Computed values

Bi1 Pd1 Rh1 in P4/nmm, No. 129; r2SCAN meta-GGA; electrons per atom (filled shells, Bi 6p): 3.1; band centre from the Fermi level (filled shells, Bi 6p): -3.80 eV
O6 Re1 Tc1 in Fm-3m, No. 225; r2SCAN meta-GGA; electrons per atom (filled shells, Re 5d): 4.0; band centre from the Fermi level (filled shells, Re 5d): -6.04 eV; electrons per atom (filled shells, Tc 4d): 4.5; band centre from the Fermi level (filled shells, Tc 4d): -5.37 eV; electrons per atom (filled shells, O 2p): 4.7; band centre from the Fermi level (filled shells, O 2p): -4.41 eV
Mg1 Pd1 S12 Ti6 in C2/m, No. 12; r2SCAN meta-GGA; electrons per atom (filled shells, Pd 4d): 9.0; band centre from the Fermi level (filled shells, Pd 4d): -2.86 eV; electrons per atom (filled shells, Ti 3d): 2.7; band centre from the Fermi level (filled shells, Ti 3d): -3.55 eV; electrons per atom (filled shells, S 3p): 4.7; band centre from the Fermi level (filled shells, S 3p): -3.94 eV
As1 Ca2 Pd6 in C2/m, No. 12; r2SCAN meta-GGA; electrons per atom (filled shells, Pd 4d): 9.4; band centre from the Fermi level (filled shells, Pd 4d): -2.90 eV; electrons per atom (filled shells, As 4s): 1.6; band centre from the Fermi level (filled shells, As 4s): -12.22 eV; electrons per atom (filled shells, As 4p): 3.6; band centre from the Fermi level (filled shells, As 4p): -4.81 eV
S3 Se2 Sn6 Te1 in C2/m, No. 12; r2SCAN+rVV10; electrons per atom (filled shells, Sn 5s): 1.8; band centre from the Fermi level (filled shells, Sn 5s): -6.36 eV; electrons per atom (filled shells, Sn 5p): 1.8; electrons per atom (filled shells, Te 5s): 1.8; band centre from the Fermi level (filled shells, Te 5s): -11.75 eV; electrons per atom (filled shells, Te 5p): 4.3
Cl1 O2 S1 Tl1 in P21, No. 4; r2SCAN+rVV10; electrons per atom (filled shells, Tl 6s): 2.0; band centre from the valence band top (filled shells, Tl 6s): -2.57 eV; electrons per atom (filled shells, Tl 6p): 0.5; band centre from the valence band top (filled shells, Tl 6p): -2.53 eV; electrons per atom (filled shells, S 3p): 2.3; band centre from the valence band top (filled shells, S 3p): -5.68 eV
Cl6 K2 Np1 Rb1 in P21/c, No. 14; r2SCAN+U; electrons per atom (filled shells, Rb 4p): 6.0; band centre from the valence band top (filled shells, Rb 4p): -10.54 eV; electrons per atom (filled shells, K 3p): 6.0; band centre from the valence band top (filled shells, K 3p): -13.51 eV; electrons per atom (filled shells, Np 6d): 1.7; electrons per atom (filled shells, Np 5f): 4.2
Ga4 Ge2 Mg3 in P-62m, No. 189; r2SCAN meta-GGA; electrons per atom (filled shells, Ge 4p): 3.5; band centre from the Fermi level (filled shells, Ge 4p): -3.37 eV